Computed values

formula & symmetry & case & method & remark & result \\
\hline
orthorhombic TiSi (titanium monosilicide) & Pnma & Ar$_{\mathrm{i}}$, argon pressure of 1 bar, provided no compound is formed & PBEsol on rescaled r²SCAN geometries & not checked against measurements; the small cell strains the interstitial, raising its energy & log10 of the equilibrium concentration of dissolved Ar in atoms per host atom at 100 °C -140.2; log10 of the equilibrium concentration of dissolved Ar in atoms per host atom at 400 °C -81.0; log10 of the equilibrium concentration of dissolved Ar in atoms per host atom at 800 °C -53.5 \\
gas-phase proton-transfer reaction AlH(CH$_3$)$_2$ + HBr → AlH(CH$_3$)Br + CH$_4$ & - & - & PBE0-D3(BJ)//ωB97X-D3(BJ) & - & reaction enthalpy ΔH$_r$ (298 K) -168.6 kJ/mol \\
a-In-Zn-O (cation ratio In:Zn = 1:2) & - & O atom (bonded to 4 Zn; 3.17 Å from the defect) at an O vacancy (charge +2; the missing O was bonded to 1 In and 3 Zn; nearest metals Zn at 2.3 Å, In at 2.4 Å, Zn at 2.8 Å, Zn at 2.9 Å and Zn at 3.0 Å) & DFT-r2SCAN & such values missed their lab check; a learned potential made the glass & ¹⁷O quadrupole coupling constant (C_Q) 4.95 MHz; η$_Q$ 0.46 \\
cubic Y2O3 & Ia-3 & Hf on Y's site next to Hf on Y's site, charge -1, spin 1/2, on the Y site with 6 O at a mean 2.28 Å and the Y site with 6 O at a mean 2.28 Å, about C1 symmetry, nucleus: Y with 6 O at 2.28 to 2.36 Å, 3.84 Å from the atom with the most spin & r²SCAN on HSE06 geometries & - & site spin magnetisation (Voronoi-cell integration) 0.133 electrons \\
bare monoclinic ZrO$_2$(001) slab & - & etch step CF4(g) → CF3 (on 1 O and 1 Zr) + F (on 2 Zr) (CF4 breaking its C-F bond), in-plane cell area of 1.07 nm² & transition-state theory on r²SCAN+rVV10 & not checked against measurements; the surface is metastable, as it has a lower form & log₁₀ of the barrier-crossing rate (s⁻¹ per free site) from the gas phase at 25 °C and 1 Torr -18.1; log₁₀ of the barrier-crossing rate (s⁻¹ per free site) from the gas phase at 250 °C and 1 Torr -9.5; log₁₀ of the barrier-crossing rate (s⁻¹ per free site) from the gas phase at 600 °C and 1 Torr -4.7; log10(k/s⁻¹) for barrier crossing from the adsorbed state at 25 °C -13.2; log10(k/s⁻¹) for barrier crossing from the adsorbed state at 250 °C -2.3; log10(k/s⁻¹) for barrier crossing from the adsorbed state at 600 °C 3.5 \\
zinc-blende InAs & F-43m & V on In's site, neutral, 2 unpaired electrons & r²SCAN + T-matrix & not checked against measurements; leaves out scattering by the defect's spin or reorientation; the host's gap nearly or wholly closes in this functional & minimum resonant phonon-scattering frequency, sharp or broad, from the phase shifts δ(ω) 1.9 THz \\
gaseous Ir((CH3)3CNH)Cl2 & - & - & PW6B95-D3(BJ)//ωB97X-D3(BJ) & strong spin-orbit coupling is left out & relative energy of the triplet state (singlet taken as zero) 29.6 kJ/mol \\
dangling bond on a Ga atom bonded to three N, with S added, near the interface of SiO$_2$ on the polar orientations of GaN & - & 0.7 Å into the GaN from its (0001) gallium-face interface with SiO$_2$ (interface 1) & HISS & one site in one model; the site was built around H, so may be tight; a lower structure may be missing; the passivant also bonds to other atoms; not checked against measurements & passivation reaction energy (negative if exothermic) exchanging atoms with orthorhombic S8 (Fermi level at mid-gap of GaN) 0.10 eV; passivation reaction energy (negative if exothermic) from H2S, releasing H2 (Fermi level at mid-gap of GaN) 0.60 eV \\
(0001)-oriented wurtzite-phase ZnO, surface-hydroxylated to 5.6 bridging OH groups/nm² & - & surface Zn atom (bonded to 3 O, and to O of the adsorbate; 1.2 Å below the adsorbate-free surface's top heavy atom) beside the adsorbed product of the step O-Sn(NMe2)3* + H2O → O-Sn(NMe2)2(OH)* + HNMe2 (earlier: Sn(NMe2)4 binds at O-H and loses NMe2 as HNMe2), surface coverage 0.92 nm⁻² & PBEsol ΔSCF on r²SCAN+rVV10 geometries & its lab check passed, but had no case like this; the slab has an unscreened polarization field; the slab's own field lowers the top's lines by roughly 0.2 eV against the substrate's; the product may have lower forms & Zn 2p3/2 BE shift from the substrate signal 0.01 eV \\
α-cristobalite SiO$_2$(101) with single silanols (one OH per surface Si) at 4.9 per nm² & - & reaction O-Sb(NMe2)2* + H2S → O-Sb(NMe2)(SH)* + HNMe2 (co-reactant's ligand exchange; following O-H* + Sb(NMe2)3 → O-Sb(NMe2)2* + HNMe2; the grafted Sb is bonded to one O of the surface), surface supercell of 1.63 nm² & ωB97M-V//r²SCAN+rVV10 with a CCSD(T) cluster correction & not checked against measurements & E$_{ads}$ of the unreacted molecule (negative = bound) -0.39 eV; reaction energy after desorption of the gaseous product, relative to the separated reactants -0.35 eV; reaction energy to the adsorbed product state, referenced to the separated reactants, before desorption -0.75 eV; E$_{des}$ of the gaseous product 0.41 eV \\
the reaction Co(tmeda)Cl* → CoCl* + tmeda* on Co(0001) & - & tmeda: tetramethylethylenediamine & optB88-vdW//rev-vdW-DF2 & the same calculation in rev-vdW-DF2 missed its lab check; a pose with a barely broken bond is lower; no saddle, and the path may rise further & maximum energy along the proposed reaction path, relative to the adsorbed reactant 0.99 eV \\
ordered Hf$_{0.5}$Zr$_{0.5}$O$_2$ & Pc & O$_{\mathrm{i}}$, net magnetization 1 μB (q = -1), 0 μB (q = -2) & DFT-r2SCAN & one charge is never the lowest (negative U); from an extrapolated curve; such values missed their lab check & reorganisation energy λ for q = -1, starting at the q = -2 equilibrium geometry 1.18 eV; electron–phonon coupling strength (Huang–Rhys factor) in charge state -1, from the geometry of charge state -2 36 \\